Calculations on an O atom (bonded to 2 Ga and 1 Zn at 1.84 to 2.05 Å) in amorphous InGaZnO4 quenched at 3 K/ps (defect-free, quenched sample 4) with LAK on r2SCAN geometries (remark: such values missed their lab check; a learned potential made the glass) yield a quadrupole coupling C_Q of ¹⁷O of 4.73 MHz.